Simulation summary

| formula | system | functional | remark | result |
|---|---|---|---|---|
| W-substituted cubic SrTiO$_{3}$ (Pm-3m) ([W] = 2.1×10²¹ cm⁻³, 12.5% of Ti sites) | periodic array of neutral dopants, at the undoped r2SCAN lattice, no spin-orbit coupling | HSE06 on r²SCAN geometries | not checked against measurements | number of free electrons per dopant 2; computed band gap of the undoped host 3.307 eV |
| aqueous conversion of [Ag(C2O4)(OH)]²⁻ (linear, singlet, ligand bound by 1 carboxyl O) to [Ag(C2O4)(OH)]²⁻ (T-shaped, singlet, ligand bound by 2 carboxyl O) | ligand, in any protonation state: oxalate | PBE0-D3(BJ)/SMD//B3LYP-D4 with no outer waters | not checked against measurements | standard Gibbs energy change at 25 °C 8.3 kJ/mol |
| the gas-phase dissociative electron attachment e⁻ + Te(OH)(OtBu) → Te(OH)⁻ + OtBu | - | r²SCAN-D4//ωB97X-D3(BJ) | not checked against measurements | thermochemical threshold energy at 0 K 0.58 eV |
| amorphous Ga$_{2}$O$_{3}$ (a-Ga$_{2}$O$_{3}$) | Ga atom (neighbours O at 1.95, 2.00, 2.09, 2.32 and 2.34 Å; H at 1.55 Å; nearest metal Ga at 3.07 Å; 1.55 Å from the defect) at interstitial H (charge -1; as H on metal; nearest metals Ga at 1.6 Å, Ga at 2.8 Å, Ga at 2.9 Å, Ga at 3.0 Å and Ga at 3.2 Å) | r²SCAN | such values missed their lab check; a learned potential made the glass; usually not the lowest form at this charge | quadrupole coupling C_Q of ⁷¹Ga -37.0 MHz; field-gradient asymmetry η 0.49 |
| bixbyite In$_{2}$O$_{3}$ | pair made of a Mg atom occupying an In lattice site and a N atom occupying an O lattice site, charge +1, spin 1/2, on the In site with 6 O at a mean 2.19 Å, about C1 symmetry, nucleus: In with 5 O at 2.16 to 2.20 Å and 1 N at 2.27 Å, 2.27 Å from the atom with the most spin | r²SCAN on HSE06 geometries | the isotropic part lacks core polarization | isotropic ¹¹⁵In hyperfine coupling a -135 MHz; axial ¹¹⁵In hyperfine coupling b (A∥ = a + 2b) 3.12 MHz |
| a-InZnO (In:Zn = 2:1) | In atom (bonded to 6 O; to 5 O without the defect; 3.46 Å from the defect) at an O vacancy (charge 0; the missing O was bonded to 1 In and 2 Zn; nearest metals Zn at 1.7 Å, In at 1.8 Å, Zn at 2.4 Å, In at 3.5 Å and In at 3.5 Å) | r²SCAN | not checked against measurements; a learned potential made the glass; includes a lasting rearrangement of the glass; with the core hole its sign may differ | initial-state In 1s binding-energy shift (relative to its element's mean in the defect-free film) 0.34 eV; initial-state In 1s binding-energy shift (relative to the same atom without the defect) -0.08 eV |
| surface reaction SiI$_{2}$OH_ads → SiI$_{2}$_ads + OH_ads on Mo$_{5}$Si$_{3}$(110), Si termination | - | rev-vdW-DF2 | - | O-Si distance in the transition state (breaking bond) 2.39 Å; magnitude of the transition state's imaginary frequency (rigid slab) 164 cm-1; net Bader charge on the adsorbate in the transition state -0.77 e; zero-point correction to the forward barrier -0.03 eV |
| gaseous Rh(C12H15Si)(cod) (C12H15Si has SMILES C[Si](C)(C)[c-]1ccc2ccccc21) | from the crystal with space group Pbca, 8 formula units per primitive cell, hypothetical packing copied from the Co analogue | rev-vdW-DF2 | - | dipole moment 0.87 D; mean Rh-C bond length 2.218 Å |
| gas-phase dissociative ionization e⁻ + Mg(SiMe3)Cl → Mg(SiMe3) + Cl⁺ + 2 e⁻ | - | r²SCAN-D4//ωB97X-D3(BJ) | not checked against measurements | thermochemical threshold energy at 0 K 17.86 eV |
| amorphous In-Zn oxide (In:Zn = 5:1) | O atom (bonded to 3 In; to 4 In without the defect; 3.30 Å from the defect) at an O vacancy (charge +2; the missing O was bonded to 2 In and 1 Zn; nearest metals Zn at 2.1 Å, In at 2.5 Å, In at 2.5 Å, Zn at 2.6 Å and In at 3.4 Å) | HSE06 on r²SCAN geometries | such values missed their lab check; a learned potential made the glass | quadrupole coupling C_Q of ¹⁷O 6.03 MHz |
| one Al atom on free-standing monolayer 1H-MoS2 with three empty S columns about one ring | where it lands | r²SCAN+rVV10 | - | shortest Al-S distance 2.49 Å |
| rutile GeO$_{2}$ | pair made of an As atom occupying a Ge lattice site and a N atom occupying an O lattice site, charge +1, spin 1/2, about Cs symmetry, nucleus: O with 1 As at 1.85 Å and 2 Ge at 1.94 Å, 2.43 Å from the atom with the most spin | PBEsol on HSE06 geometries | - | isotropic ¹⁷O hyperfine coupling a 4.09 MHz; axial ¹⁷O hyperfine coupling b (A∥ = a + 2b) -2.67 MHz; quadrupole coupling eQVzz/h of ¹⁷O 7.95 MHz; net spin on the atom (in its Voronoi cell) 0.009 electrons |
| the aqueous oxidation of the Si-H bond of Si(SiH3)(OH)2-H (a cluster model of silicon) by ClO⁻ | 3 further explicit waters, etchant at 1 mol/L, multistep oxidation | B3LYP-D4/C-PCM | this method missed its lab check; only the oxidant's O transfer was searched, and its Cl transfer may be much faster | Gibbs energy rise at 25 °C (between the two points that set ωB97M-V's barrier) 54.9 kJ/mol |
| CH$_{3}$OH(a) → CH$_{3}$(a) + OH(a) on fluorine-precovered iridium (211) at 12.8 F nm⁻² | 1.09 nm² cell | harmonic transition-state theory on optB88-vdW//rev-vdW-DF2 | the same calculation in rev-vdW-DF2 missed its lab check on clean surfaces' barriers; the barrier may be far too high, as the path may not begin at the reactant's lowest pose; any barrier to entering the layer is left out | log10 of the reaction probability per collision from the gas (300 °C, if the layer doesn't block it) -5.7 |
| SiH$_{3}$N(CH$_{3}$)$_{2}$* → SiH$_{2}$N(CH$_{3}$)$_{2}$* + H* on the Si-terminated NbSi$_{2}$(10$\bar{1}$2) surface with 7.8 CH$_{3}$/nm² preadsorbed | 1.53 nm² cell | optB88-vdW//rev-vdW-DF2 | the same calculation in rev-vdW-DF2 missed its lab check on clean surfaces' barriers; the surface itself rearranges; may include a further rebuilding of the surface; getting through the layer probably has a higher barrier; it binds differently on the clean surface | energy of the transition state less that on the clean surface, both relative to the gas 1.55 eV |
| one vanadium atom on free-standing monolayer 1H-WS$_{2}$ with oxygen in place of one sulfur of the upper face | where it lands from above | r²SCAN+rVV10 | this method missed its lab check | height above the sheet's mid-plane 2.26 Å |